{"compound": "Os", "space_group": "P63/mmc", "system": "Ti migration by the vacancy mechanism, on Os's site, paired with a vacancy of Os", "method": "optB86b-vdW on r2SCAN geometries", "remark": "not checked against measurements", "migration barrier (within the (001) plane) [eV]": 3.07, "upper bound on the migration barrier (in all three dimensions) [eV]": 3.15, "top of the highest hop in which the guest moves (above the lowest guest-vacancy pair) [eV]": 1.53, "solute-vacancy binding energy (positive if they attract) [eV]": 0.05}
{"compound": "product complex for the gas-phase protonolysis reaction WOCl3F + HCl → WOCl4 + HF", "system": "singlet", "method": "ωB97X-D3(BJ)", "entropy at 298 K and 1 bar relative to the separated reactants [J/(mol K)]": -128.6, "total Hirshfeld charge on the first reactant's atoms [e]": -0.06}
{"compound": "reconstructed, unterminated β-Si3N4(0001) slab", "system": "one impact of a neutral 15 eV Ar atom, incident along the normal, on a line that passes 1.78 Å from N 0.8 Å below the top and 0.46 Å from Si 1.9 Å below the top, slab at 0 K, at the moment of the greatest force on the projectile", "method": "r2SCAN+rVV10 on r2SCAN geometries", "remark": "not checked against measurements; one trajectory, not a mean", "potential energy (relative to the slab at rest and the projectile far away) [eV]": 9.12}
{"compound": "single In adatom at a square-microfacet (A-type) step on the Ir(111) surface", "method": "RPBE", "remark": "the same calculation in r2SCAN+rVV10 missed its lab check on metal adatoms", "adsorption energy at the step's foot, from the free atom (negative if bound) [eV]": -3.743}